Computed values

pyrochlore Y2Ge2O7 [Fd-3m] (+2.4% uniaxial strain along [111], other dimensions held) was studied in GGA-PBE, where its orientationally averaged effective hole mass (harmonic average) equals 1.706 m_0, its elastic strain energy equals 5.834 meV atom⁻¹ and its tension-positive uniaxial stress equals 7.037 GPa.
AuCu3-type In3Sc [Pm-3m, no. 221] (in the YIn3 lattice) was studied in rSCAN, where its theoretical band gap equals 0.00 eV.
ErGa2 [P6/mmm, no. 191] (+1% (10-10) biaxial strain, out-of-plane dimension fixed) was studied in GGA-PBEsol, where its total magnetic moment per atom equals 0.83 μB per atom.
AsFe3P2Rh3 [Pm, no. 6] (ε_[010] = +1.5%, uniaxial) was studied in GGA-PBE, where its total magnetic moment per atom equals 0.69 μB per atom.